Simulation summary

r2SCAN+rVV10 predicts that the reaction Si-O + NH3 → Si-NH2 + H-O of one molecule with one Si-O bond in a-SiO2 (for cleavage of one 1.63 Å bond selected for a low transition-state energy, where the attacked Si has 4 O neighbors and the departing O has 2 Si neighbors, with an Si–O–Si angle of 143°) (remark: barely checked against measurements; a learned potential made the glass; probably about 0.2 eV too low, to judge by coupled cluster on molecules) has a transition-state energy (relative to the free gas and the empty glass) of 0.37 eV.